Calculated properties

wet-etch step cleaving the Ge-H bond of Ge(GeH3)3-H (Ge cluster model) with OH⁻ and N(CH3)4⁺ in water, 3 further explicit waters, etchant at 1 mol/L, its parts already together, direct path with no adduct | ωB97M-V/SMD//B3LYP-D4 (remark: this method missed its lab check; no saddle was found, so a constrained structure stands in for it; in ωB97M-V/SMD it lies below a neighboring minimum, so is no barrier from that side) | Gibbs energy of the first transition state relative to the separated reactants (Ge-O forms and Ge-H breaks, 25 °C) 109.0 kJ/mol
aqueous Mo-O scission with H3PO4 as the etching species (MoO2(OH)-OMoO2OH cluster for MoO3), 3 further explicit waters, etchant at 1 mol/L, a path on which the metal first binds the new group | ωB97M-V/SMD//B3LYP-D4 (remark: this method missed its lab check; includes the metal's uptake of water; the metal may hold too few waters; forms with a further bridge, which can be much lower, were left out) | Gibbs energy of the first transition state relative to the separated reactants (Mo-O forms and H transfer, 25 °C) 19.8 kJ/mol | Gibbs energy of the intermediate relative to the separated reactants (with the bond whole and a new group other than water on the metal, 25 °C) -14.3 kJ/mol | Gibbs energy of the second transition state relative to the separated reactants (Mo-O breaks, 25 °C) 21.4 kJ/mol | Gibbs energy of the product complex relative to the separated reactants (25 °C) -1.7 kJ/mol
the aqueous cleavage of the Si-Si bond of SiF2-Si on an edge of a ten-atom cage cut from silicon and capped with H, as on a (100) face (a cluster model of silicon) by OH⁻ with N(CH3)4⁺, 3 further explicit waters, etchant at 1 mol/L, its parts already together, associative path | ωB97M-V/SMD//B3LYP-D4 (remark: this method missed its lab check; no saddle was found, so a constrained structure stands in for it) | Gibbs energy of the first transition state relative to the separated reactants (Si-O forms and H transfer, 25 °C) 33.9 kJ/mol
aqueous Si-O scission with H3PO4 as the etching species (SiF3-OSiH3 cluster for SiO2), 1 further explicit water, etchant at 1 mol/L, associative path | ωB97M-V/SMD//B3LYP-D4 (remark: this method missed its lab check; in ωB97M-V/SMD it lies below a neighboring minimum, so is no barrier from that side) | Gibbs energy of the first transition state relative to the separated reactants (Si-O forms, 25 °C) 21.9 kJ/mol | Gibbs energy of the third transition state relative to the separated reactants (H transfer, 25 °C) 30.2 kJ/mol
the aqueous cleavage of the Si-O bond of Si(OSiH3)F2-OSiH3 (a cluster model of SiO2) by OH⁻, 2 further explicit waters, etchant at 1 mol/L, associative path | ωB97M-V/SMD//B3LYP-D4 (remark: this method missed its lab check) | Gibbs energy of the first transition state relative to the separated reactants (Si-O forms and H transfer, 25 °C) 23.5 kJ/mol | Gibbs energy of the intermediate relative to the separated reactants (adduct, 25 °C) -64.6 kJ/mol | Gibbs energy of the second transition state relative to the separated reactants (Si-O breaks, 25 °C) -3.9 kJ/mol | Gibbs energy of the product complex relative to the separated reactants (25 °C) -58.8 kJ/mol
the aqueous cleavage of the Hf-O bond of Hf(OH)3-OSi(OH)3 (a cluster model of a silicate of Hf) by HF, 3 further explicit waters, etchant at 1 mol/L, a path on which the metal first binds the new group | ωB97M-V/SMD//B3LYP-D4 (remark: this method missed its lab check; includes the metal's uptake of water; the metal may hold too few waters; forms with a further bridge, which can be much lower, were left out) | Gibbs energy of the first transition state relative to the separated reactants (Hf-F forms, 25 °C) -24.6 kJ/mol | Gibbs energy of the third transition state relative to the separated reactants (Hf-O breaks, 25 °C) -32.6 kJ/mol
H3PO4 cleavage of the Si-O bond of Si(OH)3-OSi(CH3)3, a cluster model of a silylated oxide or low-k film, in water, 3 further explicit waters, etchant at 1 mol/L, associative path | ωB97M-V/SMD//B3LYP-D4 (remark: this method missed its lab check; in ωB97M-V/SMD it lies below a neighboring minimum, so is no barrier from that side) | Gibbs energy of the first transition state relative to the separated reactants (Si-O forms, 25 °C) 61.5 kJ/mol | Gibbs energy of the fifth transition state relative to the separated reactants (Si-O breaks, 25 °C) 69.9 kJ/mol
aqueous acid attack by H3O⁺ on cluster-modeled SiO2 (SiF3-OSiH3) with hydrolytic Si-O bond rupture, no further explicit waters, etchant at 1 mol/L, associative path | r2SCAN-D4/SMD//B3LYP-D4 (remark: this method missed its lab check; with so few waters the separated reactants lie too high, so the etchant seems too reactive) | Gibbs energy of the first transition state relative to the separated reactants (Si-O forms and H transfer, 25 °C) 111.0 kJ/mol | Gibbs energy of the intermediate relative to the separated reactants (adduct, 25 °C) 69.3 kJ/mol | Gibbs energy of the second transition state relative to the separated reactants (Si-O breaks and H transfer, 25 °C) 107.5 kJ/mol | Gibbs energy of the product complex relative to the separated reactants (25 °C) 51.6 kJ/mol
aqueous oxidation of the Si-Si bond of SiF3-SiH2BH3⁻ (a cluster model of boron-doped silicon) by HO2⁻, 3 further explicit waters, etchant at 1 mol/L, multistep oxidation | ωB97M-V/C-PCM//B3LYP-D4 (remark: this method missed its lab check; no saddle was found, so a constrained structure stands in for it; continuum solvation is poor at so high a charge) | Gibbs energy of the first transition state relative to the separated reactants (Si-O forms, 25 °C) 34.4 kJ/mol
the aqueous cleavage of the Si-O bond of Si(CH3)2(OH)-OSi(OH)3 (a cluster model of a low-k organosilicate) by F⁻, 3 further explicit waters, etchant at 1 mol/L, associative path | LC-ωPBE-D3(BJ)/SMD//B3LYP-D4 (remark: this method missed its lab check; no saddle was found, so a constrained structure stands in for it; in ωB97M-V/SMD it lies below a neighboring minimum, so is no barrier from that side) | Gibbs energy of the first transition state relative to the separated reactants (Si-F forms, 25 °C) 63.3 kJ/mol
Si–Si bond rupture in aqueous medium with F⁻ as the etching species (silicon represented by the cluster SiF3–SiH(SiH3)2), 3 further explicit waters, etchant at 1 mol/L, associative path | LC-ωPBE-D3(BJ)/SMD//B3LYP-D4 (remark: this method missed its lab check; no saddle was found, so a constrained structure stands in for it) | Gibbs energy of the first transition state relative to the separated reactants (Si-F forms, 25 °C) 33.4 kJ/mol
oxidation of the Si–Si bond in the silicon cluster model Si(SiH3)F2-SiH3 by HO2⁻ in aqueous solution, 2 further explicit waters, etchant at 1 mol/L, multistep oxidation | ωB97M-V/C-PCM//B3LYP-D4 (remark: this method missed its lab check; in ωB97M-V/SMD it lies below a neighboring minimum, so is no barrier from that side) | Gibbs energy of the first transition state relative to the separated reactants (Si-O forms, 25 °C) 16.5 kJ/mol
the aqueous cleavage of the Si-C bond of SiF3-C≡CH (a cluster model of a low-k film, as made or after a plasma) by water, 3 further explicit waters, in pure water, associative path | PBE0-D3(BJ)/SMD//B3LYP-D4 (remark: this method missed its lab check; no saddle was found, so a constrained structure stands in for it; in ωB97M-V/SMD it lies below a neighboring minimum, so is no barrier from that side) | Gibbs energy of the first transition state relative to the separated reactants (Si-O forms, 25 °C) 18.7 kJ/mol
aqueous cleavage of the Ge-Ge bond of GeH-Ge at a corner of a ten-atom cage cut from germanium and capped with H, as on a (111) face (a cluster model of germanium) by water, 3 further explicit waters, in pure water, direct path with no adduct | PBE0-D3(BJ)/SMD//B3LYP-D4 (remark: this method missed its lab check; no saddle was found, so a constrained structure stands in for it) | Gibbs energy of the first transition state relative to the separated reactants (Ge-O forms and Ge-Ge breaks, 25 °C) 168.7 kJ/mol
the aqueous cleavage of the Zr-O bond of ZrF3-OZr(OH)3 (a cluster model of ZrO2) by H3PO4, 3 further explicit waters, etchant at 1 mol/L, a path on which the metal first binds the new group | LC-ωPBE-D3(BJ)/SMD//B3LYP-D4 (remark: this method missed its lab check; includes the metal's uptake of water; the metal may hold too few waters; forms with a further bridge, which can be much lower, were left out) | Gibbs energy of the first transition state relative to the separated reactants (Zr-O forms, 25 °C) -86.0 kJ/mol | Gibbs energy of the second transition state relative to the separated reactants (H transfer, 25 °C) -112.5 kJ/mol | Gibbs energy of the third transition state relative to the separated reactants (Zr-O forms, 25 °C) -111.3 kJ/mol
the aqueous cleavage of the Si-N bond of Si(NH2)F2-NHSiH3 (a cluster model of silicon nitride) by HF with H3PO4, 3 further explicit waters, etchant at 1 mol/L, its parts already together, associative path | ωB97M-V/SMD//B3LYP-D4 (remark: this method missed its lab check; no saddle was found, so a constrained structure stands in for it) | Gibbs energy of the first transition state relative to the separated reactants (Si-O forms and H transfer, 25 °C) 43.4 kJ/mol
the aqueous cleavage of the W-O bond of WO2(OH)-OWO2OH (a cluster model of WO3) by H2O2 (keeping its O-O bond), 3 further explicit waters, etchant at 1 mol/L, a path on which the metal first binds the new group | LC-ωPBE-D3(BJ)/SMD//B3LYP-D4 (remark: this method missed its lab check; includes the metal's uptake of water; the metal may hold too few waters; forms with a further bridge, which can be much lower, were left out) | Gibbs energy of the first transition state relative to the separated reactants (W-O forms, 25 °C) -21.1 kJ/mol | Gibbs energy of the first intermediate relative to the separated reactants (with the bond whole and a new group other than water on the metal, 25 °C) -36.8 kJ/mol | Gibbs energy of the second transition state relative to the separated reactants (H transfer, 25 °C) -10.4 kJ/mol | Gibbs energy of the second intermediate relative to the separated reactants (with the bond whole and a new group other than water on the metal, 25 °C) -32.4 kJ/mol | Gibbs energy of the third transition state relative to the separated reactants (W-O breaks and H transfer, 25 °C) -12.7 kJ/mol
Si–Si bond cleavage in the silicon cluster model Si(SiH3)2F-SiH3 by OH⁻ in the presence of N(CH3)4⁺ in aqueous solution, 3 further explicit waters, etchant at 1 mol/L, its parts already together, associative path | r2SCAN-D4/SMD//B3LYP-D4 (remark: this method missed its lab check; in ωB97M-V/SMD it lies below a neighboring minimum, so is no barrier from that side; a structure keeps a stray imaginary mode) | Gibbs energy of the first transition state relative to the separated reactants (Si-O forms and H transfer, 25 °C) 17.4 kJ/mol
Si–N bond-breaking reaction between HF2⁻ and a cluster mimicking silicon nitride (SiF3-N(SiH3)2) under aqueous conditions, 1 further explicit water, etchant at 1 mol/L, associative path | ωB97M-V/C-PCM//B3LYP-D4 (remark: this method missed its lab check; no saddle was found, so a constrained structure stands in for it; in ωB97M-V/SMD it lies below a neighboring minimum, so is no barrier from that side; with so few waters the separated reactants lie too high, so the etchant seems too reactive) | Gibbs energy of the first transition state relative to the separated reactants (Si-F forms, 25 °C) 35.4 kJ/mol
the aqueous cleavage of the Ge-O bond of Ge(OH)F2-OSiH3 (a cluster model of SiGe's oxide) by HF with H3O⁺, 3 further explicit waters, etchant at 1 mol/L, its parts already together, associative path | r2SCAN-D4/SMD//B3LYP-D4 (remark: this method missed its lab check; in ωB97M-V/SMD it lies below a neighboring minimum, so is no barrier from that side) | Gibbs energy of the first transition state relative to the separated reactants (Ge-F forms and H transfer, 25 °C) 23.1 kJ/mol | Gibbs energy of the third transition state relative to the separated reactants (2 H transfers, 25 °C) -20.5 kJ/mol
hydrolysis of the Si–N bond in the SiCN cluster model Si(CH3)2(NH2)-NHSiH3 by H2O in aqueous solution, 3 further explicit waters, in pure water, associative path | ωB97M-V/C-PCM//B3LYP-D4 (remark: this method missed its lab check; no saddle was found, so a constrained structure stands in for it) | Gibbs energy of the first transition state relative to the separated reactants (Si-O forms, 25 °C) 89.4 kJ/mol
aqueous Sn-O scission with H3PO4 as the etching species (SnF3-OSn(OH)3 cluster for SnO2), 3 further explicit waters, etchant at 1 mol/L, a path on which the metal first binds the new group | LC-ωPBE-D3(BJ)/SMD//B3LYP-D4 (remark: this method missed its lab check; no saddle was found, so a constrained structure stands in for it; includes the metal's uptake of water; the metal may hold too few waters; forms with a further bridge, which can be much lower, were left out) | Gibbs energy of the first transition state relative to the separated reactants (Sn-O forms, 25 °C) -116.6 kJ/mol | Gibbs energy of the second transition state relative to the separated reactants (Sn-O breaks, 25 °C) -111.4 kJ/mol
Si–Si bond cleavage by water in the Si cluster model Si(SiH3)(OH)2-SiH3 in the aqueous phase, 6 further explicit waters, in pure water, associative path | ωB97M-V/C-PCM//B3LYP-D4 (remark: this method missed its lab check; in ωB97M-V/SMD it lies below a neighboring minimum, so is no barrier from that side) | Gibbs energy of the first transition state relative to the separated reactants (Si-O forms and H transfer, 25 °C) 82.2 kJ/mol
hydrolysis of the Ge–Si bond in the SiGe cluster model Ge(SiH3)(OH)F-SiH3 by H2O in aqueous solution, 3 further explicit waters, in pure water, associative path | ωB97M-V/SMD//B3LYP-D4 (remark: this method missed its lab check; in ωB97M-V/SMD it lies below a neighboring minimum, so is no barrier from that side) | Gibbs energy of the first transition state relative to the separated reactants (Ge-O forms and 2 H transfers, 25 °C) 61.6 kJ/mol | Gibbs energy of the third transition state relative to the separated reactants (2 H transfers, 25 °C) 151.4 kJ/mol